Calculated properties

Within DFT (LDA), C54 TiSi2 (space group Fddd) is found to have an average DOS within approximately ±0.2 eV of the Fermi level of 0.360 states/eV per atom.

Within PBE+D3(BJ), monoclinic NbMo2S6 (space group Cm) is found to have an average DOS within approximately ±0.2 eV of the Fermi level of 0.368 states/eV per atom.

The (110) surface of B2 CoAl (space group Pm-3m) (6.0 Å film) was studied in vdW-DF-cx, where its average DOS within approximately ±0.2 eV of the Fermi level equals 0.847 states/eV per atom.

the (11-20) trigonal MnSiSb2 surface (space group P3m1) (8.1 Å film) was studied in DFT (PBEsol), where its average DOS within approximately ±0.2 eV of the Fermi level equals 0.645 states/eV per atom, its spin polarization P close to the Fermi level equals -5.42 % and its maximum local spin moment equals 3.206 μ_B.

rhombohedral ordered Zr0.5Ti0.5N (space group R-3m) was studied in optB86b-vdW, where its average DOS within approximately ±0.2 eV of the Fermi level equals 0.381 states/eV per atom.

Within DFT (PBEsol), the (110) surface of ThSi2-type BaGe2 (space group I41/amd) (10.0 Å film) is found to have an average DOS within approximately ±0.2 eV of the Fermi level of 0.410 states/eV per atom.

hcp Au was studied in rSCAN, where its average DOS within approximately ±0.2 eV of the Fermi level equals 0.277 states/eV per atom and its average Fermi velocity equals 13.98 10⁵ m/s.

A sheet of HfSeTe (space group P3m1) (2 layers) was studied in DFT (LDA), where its average DOS within approximately ±0.2 eV of the Fermi level equals 0.240 states/eV per atom.

the (010) orthorhombic MnFe3 surface (space group Cmmm) (3.9 Å film) was studied in optB88-vdW (remark: doubtful), where its average DOS within approximately ±0.2 eV of the Fermi level equals 0.999 states/eV per atom, its spin polarization P close to the Fermi level equals -19.84 % and its maximum local spin moment equals 2.616 μ_B.

the (110) cubic NbC surface (space group F-43m) (8.6 Å film) was studied in DFT (LDA), where its average DOS within approximately ±0.2 eV of the Fermi level equals 0.408 states/eV per atom.

A thin (10-10)-oriented layer of Nb2C (about 11 Å thick) was studied in DFT (PBE), where its average DOS within approximately ±0.2 eV of the Fermi level equals 0.694 states/eV per atom.

the (11-20) hexagonal Ni2AsBi surface (space group P-6m2) (5.7 Å film) was studied in PBE+rVV10L, where its average DOS within approximately ±0.2 eV of the Fermi level equals 0.772 states/eV per atom.

Within DFT (r2SCAN), the (11-20) hexagonal YGa2 surface (space group P6/mmm) (8.5 Å film) is found to have an average DOS within approximately ±0.2 eV of the Fermi level of 0.645 states/eV per atom.

A thin (10-10)-oriented layer of NbMo2 (about 12 Å thick ({211} on the underlying cubic axes)) was studied in DFT (LDA), where its average DOS within approximately ±0.2 eV of the Fermi level equals 0.743 states/eV per atom.

Within DFT (LDA), the (010) orthorhombic Ag2CuAl2 surface (space group Immm) (3.9 Å film) is found to have an average DOS within approximately ±0.2 eV of the Fermi level of 0.535 states/eV per atom.

The (11-20) surface of NiCo2SiGe (space group P-6m2) (3.8 Å film) was studied in DFT (PBE), where its average DOS within approximately ±0.2 eV of the Fermi level equals 1.016 states/eV per atom.

The (11-20) surface of NbS (space group P-6m2) (6.5 Å film) was studied in optB88-vdW, where its average DOS within approximately ±0.2 eV of the Fermi level equals 0.765 states/eV per atom.

GaAlNAs (space group P3m1) was studied in DFT (PBE), where its average DOS within approximately ±0.2 eV of the Fermi level equals 0.136 states/eV per atom and its average Fermi velocity equals 3.876 10⁵ m/s.

Within DFT (PBE), a (001) film of TiMo (about 10 Å thick ({211} on the underlying cubic axes), with Nb for the outermost Ti) is found to have an average DOS within approximately ±0.2 eV of the Fermi level of 1.172 states/eV per atom.

rock-salt ZrN (space group Fm-3m) was studied in PW91, where its average DOS within approximately ±0.2 eV of the Fermi level equals 0.339 states/eV per atom and its average Fermi velocity equals 10.06 10⁵ m/s.

Within DFT (PBEsol), the (10-10) surface of Zr2VN3 (space group P-3m1) (8.1 Å film) (remark: doubtful) is found to have an average DOS within approximately ±0.2 eV of the Fermi level of 0.514 states/eV per atom.

Within DFT (r2SCAN), the (001) alpha-Sr2CrO4 surface (space group I4/mmm) (12.7 Å film) is found to have an average DOS within approximately ±0.2 eV of the Fermi level of 0.470 states/eV per atom, a spin polarization P close to the Fermi level of 100 % and a maximum local spin moment of 1.997 μ_B.

WVN2 (space group P-3m1) was studied in WC, where its average DOS within approximately ±0.2 eV of the Fermi level equals 0.500 states/eV per atom and its average Fermi velocity equals 4.890 10⁵ m/s.

Within DFT (PBE), the (11-20) surface of CSi3 (space group P3m1) (10.1 Å film) is found to have an average DOS within approximately ±0.2 eV of the Fermi level of 0.162 states/eV per atom.

Within rSCAN, the (001) surface of WGeSi (space group Cmcm) (11.5 Å film) is found to have an average DOS within approximately ±0.2 eV of the Fermi level of 0.536 states/eV per atom.

Within DFT (LDA), the (001) tetragonal Nb5Te4 surface (space group I4/m) (7.3 Å film) is found to have an average DOS within approximately ±0.2 eV of the Fermi level of 0.630 states/eV per atom.

Within DFT (PBEsol), SnGe (space group P3m1) is found to have an average DOS within approximately ±0.2 eV of the Fermi level of 0.148 states/eV per atom.

Within DFT (r2SCAN), a thin (001)-oriented layer of Li2AgSn2 (about 10 Å thick (on the ordered crystal's own axes), with Cd for the outermost Li) (remark: doubtful) is found to have an average DOS within approximately ±0.2 eV of the Fermi level of 0.498 states/eV per atom.

A nanosheet of monoclinic MoReS4 (space group C2/m) (5 layers) was studied in PBE+D3(BJ), where its average DOS within approximately ±0.2 eV of the Fermi level equals 0.453 states/eV per atom.

Within DFT (r2SCAN), the (11-20) rhombohedral Y4AgHg2In surface (space group R-3m) (12.9 Å film) is found to have an average DOS within approximately ±0.2 eV of the Fermi level of 0.817 states/eV per atom.

The (100) surface of LaRuSi3 (space group I4mm) (4.3 Å film) was studied in DFT (PBE), where its average DOS within approximately ±0.2 eV of the Fermi level equals 0.637 states/eV per atom.

the (110) tetragonal ordered Cd0.5Zn0.5O surface (space group P4/mmm) (6.8 Å film) was studied in DFT (PBEsol), where its average DOS within approximately ±0.2 eV of the Fermi level equals 0.055 states/eV per atom.